B3LYP-D4/C-PCM predicts that the first intermediate in the aqueous cleavage of the Ge-O bond of Ge(OH)3-OH by HF with H3O⁺ (3 further explicit waters, etchant at 1 mol/L, its parts already together, associative path; at this point: adduct) has a Ge–O_LG distance (LG: leaving group) of 1.833 Å, an internuclear separation R(Ge–F) of the new bond of 1.879 Å and an angle between the newly formed bond and the leaving-group bond of 88 °.
transition-state theory on ωB97M(2)//PBE0-D3(BJ) predicts that the gas-phase reaction PdCp(allyl) + H2O → PdCp(OH) + propene (remark: not checked against measurements; the saddle lies below the separated products; a ground state's spin is unsure; the products need a change of spin; the barrier from the reactants' complex may be much higher) has a log10 of the pseudo-first-order rate constant in s⁻¹ at 100 Pa of co-reactant and 200 °C of -10.1, a log10 of the pseudo-first-order rate constant in s⁻¹ at 100 Pa of co-reactant and 300 °C of -7.9 and a log10 of the pseudo-first-order rate constant in s⁻¹ at 100 Pa of co-reactant and 400 °C of -6.3.
r²SCAN gives Cu [Fm-3m] (under a constant hydrostatic pressure of 4 GPa, in tension along [100], other stresses relaxed, stress and strain counted from the hydrostatic state) (remark: past the first instability in r2SCAN) a relative change in volume ΔV/V0 under 40% tensile strain of 21.7 %, a relative change in volume ΔV/V0 under 42.5% tensile strain of 23.6 % and a relative change in volume ΔV/V0 under 45% tensile strain of 25.4 %.
B2GP-PLYP-D3(BJ)//ωB97X-D3(BJ) predicts that the gas-phase dissociative ionization e⁻ + SnMeF3 → SnF3⁺ + CH3 + 2 e⁻ (remark: not checked against measurements) has a reaction threshold energy from thermochemistry at 0 K of 13.18 eV.
HSE06 predicts that As_Si–V_C in 4H-SiC [P63mc, no. 186] (lowest formation energy configuration for each q) (remark: a charge isn't stable at this strain; not checked against measurements) has a formation enthalpy change of the defect in charge state 0 with -2% equibiaxial strain in the (001) plane of -95 meV.
HSE06 gives V_Hf in HfSiO4 [I41/amd, no. 141] (charge +2, spin 1, about C2 symmetry, nucleus: O with 1 Si at 1.63 Å and 2 Hf at 2.12 to 2.33 Å, 2.65 Å from the atom with the most spin, mean of 2 alike) (remark: the state is in doubt) a ¹⁷O principal hyperfine coupling constant (smallest in magnitude) of -0.21 MHz, a principal component of A(¹⁷O) with the second-largest magnitude of -0.82 MHz, a ¹⁷O A-tensor eigenvalue of largest magnitude of -12.8 MHz and a core contribution to the ¹⁷O Fermi contact term of 3.36 MHz.
rev-vdW-DF2//r²SCAN+rVV10 gives the etch step F(g) → F (on the site's own Si), with the surface's Si-Si parted (the first reaction of F• near the Si-Ge back bond of (*Ge)(*Si)SiF2; once the site has reacted with 1 F2) on Si0.5Ge0.5(100)-(2×1), with one F on each dimer atom (at a site where one Si atom starts bonded to F at 1.59, F at 1.59, Si at 2.34, Ge at 2.38 Å, 1.22 nm² cell) (remark: not checked against measurements; one random arrangement of the alloy) a reaction energy from the separated reactants to the product of -4.12 eV.
rev-vdW-DF2//r²SCAN+rVV10 gives the reaction AsH3(g) + H* → AsH2* + H2(g) (exchange with a surface group; the two bonds swap partners) at a surface Ge atom on hydrogen-passivated germanium (111) surface (periodic surface cell, 1.25 nm²) (remark: not checked against measurements) a ΔE‡ (from the adsorbed state) of 1.53 eV, a transition state energy with respect to the isolated reactants of 1.40 eV, a reverse reaction barrier relative to the adsorbed product state of 2.01 eV and an overall kinetic barrier for reaction and desorption (largest cumulative climb between any state and a later one) of 1.53 eV.
r²SCAN on r²SCAN+rVV10 geometries predicts that a surface Si atom (bonded to 2 O and C, and to C of the adsorbate; 1.8 Å below the adsorbate-free surface's top heavy atom) beside reacted GaMe3 (split into C2H6Ga (on O) and CH3 (on Si)) on a-SiO2 (4.1 Si-CH3/nm²) (coverage 0.69 × 10¹⁴ cm⁻²) (remark: one small patch, and a learned potential made the glass; other products may be lower) has a net Bader charge of the silicon atom in the ground state of 3.02 e and a Si Bader charge (core-hole state, incl. hole charge) of 2.61 e.
transition-state theory on r²SCAN+rVV10 predicts that the reaction C=C + H2O → C(OH)-CH of one molecule with one C=C bond in hydrogenated amorphous carbon (a-C:H) with 36% H (modelled as C96H54) (at one 1.34 Å bond picked as typical, with the attacked C bonded to 1 H and 2 C, and the double bond's other C to 3 C at angles of 117° and 126° to the bond) (remark: not checked against measurements; the glass is a bond-switching model; no tunnelling or back reaction) has a lg A at 25 °C (prefactor A in s⁻¹, incl. ZPVE contribution) of 14.1, a log₁₀ k (k in s⁻¹, from the reactant complex, 400 °C) of -4.3, a log10 per-bond rate (s⁻¹, equilibrated with 1 bar of gas, 400 °C) of -14.3, a lg A at 400 °C (prefactor A in s⁻¹, incl. ZPVE contribution) of 13.1, a log₁₀ k (k in s⁻¹, from the reactant complex, 900 °C) of 2.8 and a log10 per-bond rate (s⁻¹, equilibrated with 1 bar of gas, 900 °C) of -5.9.
r²SCAN-D4//ωB97X-D3(BJ) gives the electron-induced dipolar dissociation of gaseous Sn(SiH3)2 into Sn(SiH3)⁺ and SiH3⁻ (remark: not checked against measurements) a reaction threshold energy from thermochemistry at 0 K of 8.08 eV.
r²SCAN+rVV10 gives Ta,N-codoped polar orthorhombic ZrO2 (Pca2₁) with Ta on 12.5% of cation sites and N on 6.25% of anion sites (zero external stress, single Zr28Ta4O60N4 SQS cell, concerted ferroelectric switching by O migration across the cation layers via Pbcm) (remark: this method missed its lab check; real films switch at far lower fields) an ideal coercive field from the steepest point of the switching energy profile, forward of 14.0 MV/cm and an intrinsic switching field from the maximum slope of the energy path, backward of 13.1 MV/cm.
r²SCAN-D4//ωB97X-D3(BJ) gives gaseous TiFCl2⁻ (triplet, anion of: dichlorofluorotitanium) (remark: the singlet is spin-contaminated, so the true gap may differ much) a ΔE_elec(singlet − triplet) of 0.16 eV.
ωB97X-D3(BJ) gives gaseous TiCl3(OMe)⁻ (doublet, anion of: trichloro(methoxo)titanium) a length of the shortest bond between central Ti and ligand Cl of 2.308 Å, a max. central atom-ligand distance d(Ti-Cl) of 2.323 Å, an interatomic distance d(Ti-O) of 1.825 Å, a minimum Cl-Ti-Cl angle of 108 °, a largest angle subtended at Ti by two Cl atoms of 111 ° and a smallest Cl–Ti–O bond angle of 104 °.
B2GP-PLYP-D3(BJ)//ωB97X-D3(BJ) predicts that gaseous ZrCl4(thf) (name: tetrachloro(tetrahydrofuran)zirconium) (remark: not checked against measurements) has a first vertical ionization energy of 10.78 eV, an AIE of 9.60 eV, a vertical first electron affinity of 0.58 eV, an EA_ad of 1.04 eV and a vertical photodetachment energy of the anion of 1.41 eV.
r²SCAN+rVV10 predicts that EtSH adsorbed on aminated monoclinic HfO2(001), with 3.8 bridging NH2 and 3.8 bridging OH per nm² (coverage 0.95 per nm², intact) (remark: the surface is metastable, as it has a lower form) has a net charge of the adsorbed species by Bader partitioning of 0.04 e and an E_vac(after adsorption) − E_vac(before adsorption) of -0.60 eV.